Computed values

1. F monomer on W(211): transition-state theory on r²SCAN+rVV10 with PBEsol's prefactor (remark: this method missed its lab check on barriers; the program warned about an electronic state; the slab's magnetism may be an artefact) Γ_hop per path in the second easiest direction at 25 °C 2.4e-14 s⁻¹, Γ_hop per path in the second easiest direction at 100 °C 5.2e-09 s⁻¹, Γ_hop per path in the second easiest direction at 250 °C 0.0063 s⁻¹, Γ_hop per path in the second easiest direction at 400 °C 15 s⁻¹
2. single Si adatom on clean InP(110): transition-state theory on HSE06//r²SCAN+rVV10 with r²SCAN+rVV10's prefactor (remark: the same calculation in r2SCAN+rVV10 missed its lab check on barriers; the adatom is metastable, as it's lower once it enters or rearranges the surface) Γ_hop per path in the second easiest direction at 25 °C 0.62 s⁻¹, Γ_hop per path in the second easiest direction at 100 °C 270 s⁻¹, Γ_hop per path in the second easiest direction at 250 °C 270000 s⁻¹, Γ_hop per path in the second easiest direction at 400 °C 1.3e+07 s⁻¹
3. Au monomer on Cu(110): transition-state theory on PBEsol with r²SCAN+rVV10's prefactor (remark: the same calculation in r2SCAN+rVV10 missed its lab check on barriers) Γ_hop per path in the second easiest direction at 25 °C 2.1e-08 s⁻¹, Γ_hop per path in the second easiest direction at 100 °C 0.00022 s⁻¹, Γ_hop per path in the second easiest direction at 250 °C 8.5 s⁻¹, Γ_hop per path in the second easiest direction at 400 °C 3000 s⁻¹